Simulation summary

With one-shot HSE06 on r2SCAN+rVV10 orbitals and geometries, we obtain for an isolated slab with 5 metal-atom layers built from bulk Fm-3m ZrO$_2$ in the (111) orientation (at -1.5% biaxial strain, bare, held to its symmetry) (remark: this method missed its lab check; keeps its phase only while its symmetry is held; the k-mesh can miss a band edge) an ionisation energy (from the bulk band edge, mean of both faces) of 8.03 eV.

With HSE06 on r2SCAN+rVV10 geometries, we obtain for a free-standing GeO$_2$(101) thin film (rutile, P42/mnm, 3 cation layers) (bare) (remark: not checked against measurements; it may have no barrier to the lower form; only metastable; the k-mesh can miss a band edge) an ionisation energy (mean of both faces) of 8.53 eV, an electron affinity (mean of both faces) of 4.91 eV and a theoretical band gap (counting any surface states) of 3.63 eV.

With r2SCAN+rVV10, we obtain for a t-Hf$_{0.5}$Zr$_{0.5}$O$_2$ (101) slab in vacuum (P42/nmc, 5 cation layers) (indexed on a 3.6 × 3.6 × 5.2 Å cell, Hf and Zr in alternate planes, at -1.5% biaxial strain, bare) (remark: not checked against measurements; the k-mesh can miss a band edge) an ionisation energy (polarization's positive face) of 7.24 eV, an ionisation energy (polarization's negative face) of 7.30 eV, an electron affinity (polarization's positive face) of 2.81 eV, an electron affinity (polarization's negative face) of 2.87 eV and a theoretical band gap (counting any surface states) of 4.43 eV.

Calculations on a free-standing (110) film of 5 cation layers cut from polar orthorhombic (Pmn21) HfO2 (indexed on a 3.4 × 5.1 × 3.8 Å cell, in-plane lattice relaxed, with areas as cut, bare) with one-shot HSE06 on r2SCAN+rVV10 orbitals and geometries (remark: not checked against measurements; the film left that phase as it relaxed, and what it became depends on the search; the k-mesh can miss a band edge) yield an ionisation energy (mean of both faces) of 8.24 eV, an electron affinity (mean of both faces) of 2.15 eV and a theoretical band gap (counting any surface states) of 6.09 eV.

Calculations on a free-standing (001)-oriented anatase TiO$_2$ film (I41/amd, 6 cation layers thick) (2×2 cell, with 3 × (O replaced by NH) on each face per 57 Å² cell) with r2SCAN+rVV10 (remark: the same calculation in HSE06 missed its lab check; sensitive to the arrangement of H; the k-mesh can miss a band edge) yield an ionisation energy (from the bulk band edge, mean of both faces) of 6.80 eV.

Calculations on a free-standing (001) film of 6 cation layers cut from polar orthorhombic (Pca21) HfO2 (polar axis c, 1×2 cell, with 2 × (OH⁻ added on the positive face and H⁺ added on the negative face), doped with 1 Y for Hf and 1 interstitial H per 52 Å² cell, dopants in the middle layers) with one-shot HSE06 on r2SCAN+rVV10 orbitals and geometries (remark: not checked against measurements; includes a lasting rearrangement of the host; sensitive to the arrangement of H; the k-mesh can miss a band edge) yield an ionisation energy (polarization's positive face) of 7.40 eV, an ionisation energy (polarization's negative face) of 6.53 eV, an electron affinity (polarization's positive face) of 2.16 eV, an electron affinity (polarization's negative face) of 1.30 eV and a theoretical band gap (counting any surface states) of 5.24 eV.

Calculations on an unsupported monoclinic θ-Al$_2$O$_3$(001) film (C2/m, 3 cation layers) (indexed on a 11.8 × 2.9 × 5.6 Å cell, bare) with r2SCAN+rVV10 (remark: not checked against measurements; the k-mesh can miss a band edge) yield an ionisation energy (face with the higher vacuum level) of 6.91 eV, an ionisation energy (face with the lower vacuum level) of 6.27 eV, an electron affinity (face with the higher vacuum level) of 3.93 eV, an electron affinity (face with the lower vacuum level) of 3.28 eV and a theoretical band gap (counting any surface states) of 2.99 eV.

With one-shot HSE06 on r2SCAN+rVV10 orbitals and geometries, we obtain for a free-standing (001) slab of monoclinic (P21/c) HfO$_2$ with 6 cation layers (2×1 cell, bare, doped with 2 La for Hf and 1 O vacancy per 53 Å² cell, dopants in the middle layers) (remark: not checked against measurements; the doped film is only metastable; the k-mesh can miss a band edge) an ionisation energy (face with the higher vacuum level) of 8.20 eV, an ionisation energy (face with the lower vacuum level) of 7.59 eV, an electron affinity (face with the higher vacuum level) of 3.33 eV, an electron affinity (face with the lower vacuum level) of 2.72 eV and a theoretical band gap (counting any surface states) of 4.87 eV.

Calculations on a freestanding (100)-oriented Hf$_{0.5}$Zr$_{0.5}$O$_2$ thin film 6 cation layers thick, cut from the ferroelectric orthorhombic Pca2_1 phase (polar axis c, Hf and Zr in alternate planes, 1×2 cell, bare, doped with 2 Y for Hf and 1 O vacancy per 51 Å² cell, dopants in the middle layers) with r2SCAN+rVV10 (remark: not checked against measurements; the doped film is only metastable; the k-mesh can miss a band edge) yield an ionisation energy (face with the higher vacuum level before doping) of 7.41 eV, an ionisation energy (face with the lower vacuum level before doping) of 7.65 eV, an electron affinity (face with the higher vacuum level before doping) of 3.37 eV, an electron affinity (face with the lower vacuum level before doping) of 3.62 eV and a theoretical band gap (counting any surface states) of 4.03 eV.

With HSE06 on r2SCAN+rVV10 geometries, we obtain for a free-standing (10-10) film of 4 cation layers cut from wurtzite (P63mc) GaN (bare) (remark: not checked against measurements; the k-mesh can miss a band edge) an ionisation energy (mean of both faces) of 6.29 eV, an electron affinity (mean of both faces) of 3.52 eV and a theoretical band gap (counting any surface states) of 2.77 eV.